Computed values

* LaSc2NO2 (P-3m1, no. 164): SevenNet-l3i5 (machine-learned potential) elastic stiffness coefficient c44 76.86 GPa, polycrystalline Poisson's ratio ν (Hill average) 0.288, longitudinal wave velocity of the polycrystalline aggregate 6.532 km s⁻¹, transverse sound velocity v_t of the polycrystalline aggregate 3.564 km s⁻¹, Debye characteristic temperature from elastic data 499.6 K
* ordered HgS0.25Se0.5Te0.25 (P1, no. 1), neutral Se vacancy (VSe) (site 1 of 2), 32-atom cell, chemical potentials of the pure elements: MACE-MPA-0 (machine-learned potential) E_form 1.10 eV